Calculated properties

* Sr2CdO2I2 [P21/c], (10-2) surface: r²SCAN+rVV10 surface energy 0.52 J/m2
* Cu3Sn [Cmcm], (130) surface: r2SCAN surface energy 1.02 J/m2
* LiZr2Co4Pd2In3 [Immm], (100) surface: r2SCAN surface energy 1.62 J/m2
* Co1 Ga1 Rh2(110) slab [Fm-3m]: r2SCAN surface energy 1.84 J/m2
* Co3 Zr1(02-21) slab [R-3m]: r2SCAN surface energy 2.26 J/m2
* willemite-II Si3N4(321) slab: r2SCAN (remark: may be polar) surface energy 3.08 J/m2; vs observed: Si3N4 (phase not stated): mean surface energy 1.8 J/m² (powder, clean, not oxidised)
* Zr3TaTc4C4 [Pma2], (010) surface: r2SCAN surface energy 1.88 J/m2
* As2 Hg1 Sn1(100) slab [I-42d]: r2SCAN (remark: perhaps lowered by a distortion) surface energy 0.44 J/m2
* Al1 B1 Mn3(110) slab [Pm-3m]: r2SCAN surface energy 1.94 J/m2
* C2 Cu1 F12 Fe2 Ge1 O4(102) slab [P-1]: r²SCAN+rVV10 surface energy 0.56 J/m2
* olivine LiMgPO4(010) slab: r2SCAN (remark: may be polar) surface energy 1.44 J/m2
* Nb4 S6 Te2 Ti1(0001) slab [P63/mmc]: PBEsol surface energy 0.77 J/m2
* Mn4 Nb1 Sc1(21-31) slab [R3m]: r²SCAN+rVV10 surface energy 2.20 J/m2
* Cu4 Mg1 Y1(221) slab [Cmmm]: r2SCAN surface energy 1.32 J/m2
* InSn2Bi [Pmmn], (011) surface: r²SCAN+rVV10 surface energy 0.60 J/m2
* Be2 C1(0001) slab [P63mc]: r2SCAN surface energy 0.50 J/m2
* C1 Mn1 Y1(102) slab [P42/nnm]: r2SCAN surface energy 1.59 J/m2
* C12 F6 K1 P1(012) slab [P-1]: r²SCAN+rVV10 (remark: perhaps lowered by a distortion) surface energy 1.81 J/m2
* Ca3 Ge1 S2(101) slab [Cmcm]: r2SCAN surface energy 0.50 J/m2
* Mo1 Nb12 Sn3(212) slab [Pmmm]: r2SCAN surface energy 2.23 J/m2
* Nd1 Sb3 Te1 Th2(021) slab [Cc]: r²SCAN+rVV10 (remark: may be polar) surface energy 0.99 J/m2
* Hf3O [R-3c], (0001) surface: PBEsol surface energy 2.03 J/m2
* As1 Ca1 Li1(10-11) slab [P-62m]: r2SCAN surface energy 0.88 J/m2
* WRuSi [Pnma], (111) surface: r2SCAN surface energy 2.50 J/m2
* N1 O2 Zr6(113) slab [Pnnm]: r2SCAN surface energy 1.84 J/m2
* Ge1 S1 Se2(20-21) slab [P3221]: r2SCAN surface energy 0.21 J/m2
* Ba10 Ni5 O17(001) slab [Immm]: r2SCAN surface energy 0.41 J/m2
* Ag1 S2 Sc1(112) slab [I41md]: r2SCAN surface energy 0.53 J/m2
* Rb3SbTe4 [Pnma], (010) surface: r²SCAN+rVV10 surface energy 0.23 J/m2
* Ge1 O2(201) slab [P21/c]: r2SCAN surface energy 1.37 J/m2
* Ac2 Ag1 As3 Ca1(11-20) slab [R3m]: r²SCAN+rVV10 surface energy 1.09 J/m2
* Na2 O3 Te1(001) slab [P21/c]: r2SCAN surface energy 0.30 J/m2